Calculated properties

compound & theory & formation energy per atom [eV atom⁻¹] \\
\hline
kesterite CZGSe & PET-OMAD-S (machine-learned potential) & -0.34 \\